Calculated properties

| formula | symmetry | system | theory | remark | result |
|---|---|---|---|---|---|
| cubic Y2O3 | Ia-3 | F on O's site next to Si on Y's site, charge 0, on the Y site with 6 O at 2.25 to 2.33 Å, atom: Si with 3 O at 1.70 to 1.71 Å and 3 Y at 2.90 to 3.01 Å, part of the defect | r²SCAN ΔSCF | such values missed their lab check; the frozen core may make Si's shifts 10 to 20% too large | core-level Si 2p binding-energy shift (relative to Si on Y's site at charge +1) -1.72 eV; initial-state part of the Si 2p shift (relative to Si on Y's site at charge +1) -1.22 eV; final-state (screening) part of the Si 2p shift (relative to Si on Y's site at charge +1) -0.50 eV |
| alpha-Al2O3 | R-3c | C on Al's site next to Y on Al's site, charge 0, spin 1/2, about C1 symmetry, nucleus: O with 4 Al at 1.85 to 1.98 Å, 2.5 Å from the atom with the most spin | PBEsol on HSE06 geometries | - | isotropic ¹⁷O hyperfine coupling a -10.9 MHz; axial ¹⁷O hyperfine coupling b (A∥ = a + 2b) -4.10 MHz; quadrupole coupling eQVzz/h of ¹⁷O 2.38 MHz; net spin on the atom (in its Voronoi cell) 0.028 electrons |
| polar Pca2₁ Hf₀.₅Zr₀.₅O₂ with cation-site fractions of 12.5% Y and 6.25% W | - | zero stress, single Hf₁₃Zr₁₃Y₄W₂O₆₄ SQS cell, homogeneous polarization switching with polar and spacer layers interchanged | r²SCAN | not checked against measurements | switching barrier 23.1 meV per formula unit; energy of the reversed state relative to the start, with the dopants left in place 1.7 meV per formula unit; spontaneous polarization (half the charge switched along c) 44.9 μC/cm² |
| bare (1̄11) surface of the monoclinic polymorph of ZrO₂ | - | ordered monolayer of the thiol C7H8S (R-SH → RS* + H*, R = benzyl, H* on a surface anion), Γ = 2.25 molecules nm⁻², 1/cell | r²SCAN+rVV10 on rev-vdW-DF2 geometries | not checked against measurements | reaction energy per molecule (from the uncoated surface and the gas, negative if favourable) -2.14 eV |
| rutile SnO₂ | P4₂/mnm | gallium–antimony defect pair (GaSn–SbSn), charge +1, spin 1/2, about Cs symmetry, nucleus: Sn with 6 O at 2.05 to 2.09 Å, 4.72 Å from the atom with the most spin, mean of 2 alike | r²SCAN on HSE06 geometries | the isotropic part lacks core polarization | isotropic ¹¹⁹Sn hyperfine coupling a 37.2 MHz; axial ¹¹⁹Sn hyperfine coupling b (A∥ = a + 2b) -0.51 MHz |
| the aqueous cleavage of the Si-H bond of SiH2(OH)-H by OH⁻ | - | 3 further explicit waters, etchant at 1 mol/L, an alternative to the lowest path found, associative path | DLPNO-CCSD(T)/CBS//B3LYP-D4 plus ωB97M-V/SMD solvation | this method missed its lab check | Gibbs energy barrier at 25 °C (largest rise from the reactants or any minimum reached first) 73.0 kJ/mol |
| a single Sn adatom on Ni(111) | - | - | transition-state theory on RPBE | the same calculation in r2SCAN+rVV10 missed its lab check on barriers; only a scale, as the barrier is under 3 kT | rate per path of hopping in the easiest direction (25 °C) 1.4e+11 s⁻¹; rate per path of hopping in the easiest direction (100 °C) 2.2e+11 s⁻¹; rate per path of hopping in the easiest direction (250 °C) 3.5e+11 s⁻¹; rate per path of hopping in the easiest direction (400 °C) 4.5e+11 s⁻¹ |
| wurtzite GaN | - | magnesium–zinc defect pair (MgGa–ZnGa), charge -1, spin 1/2, about C1 symmetry, nucleus: Zn with 4 N at 1.99 to 2.06 Å, part of the defect, 2.06 Å from the atom with the most spin | HSE | the isotropic part lacks core polarization | principal ⁶⁷Zn hyperfine value (smallest in size) -30.7 MHz; principal ⁶⁷Zn hyperfine value (middle in size) -48.0 MHz; principal ⁶⁷Zn hyperfine value (largest in size) -56.9 MHz |